Simulation summary

[DFT (r2SCAN)] ScSnO2 (space group R-3m, No. 166), neutral interstitial Sn, periodic cell with 28 atoms: density of states within about 0.4 eV of the Fermi energy = 0.114 states/eV per atom
[DFT (LDA)] In7PAs4Sb2 (space group R3m), neutral In vacancy (site 3 of 7), 42-atom cell (remark: doubtful): net μ_spin per cell = 0.000 μ_B, max. atomic spin moment ms = 0.000 μ_B
[PET-MAD-S 1.6 (machine-learned potential)] stannite Cu2ZnGeSe4 (space group I-42m): E_f = -0.44 eV/atom
[DFT-PBEsol] Ta3B4 (space group Immm), Cu substituting for Ta (7-fold site), 1 in 15: substitution energy = 2.67 eV